Crystal, Case, Theory, Remark, Shift in Hf 4f core-electron binding energy (CEBE) on going from HfF4 gas (vacuum-level zero) to the solid (Fermi-level zero) [eV]
"metal-insulator-metal stack (amorphous HfO2, TiN(001) electrodes, O excess of 5.2 atoms/nm²)", Hf atom (bonded to 6 O at 2.00 to 2.31 Å and 1 F at 2.08 Å; bonded to the added F; 3.2 Å into the amorphous HfO2 from the electrode's outer plane) at interstitial F (2.5 Å into the amorphous HfO2 from the electrode's outer plane) in a stack, r2SCAN ΔSCF, "atoms' shifts narrowly missed their lab check; one small model of the interface; the stack has a lower, rebuilt form; includes a wider rearrangement of the stack; atoms move off their sites; the oxide's binding energies are probably too high", -8.90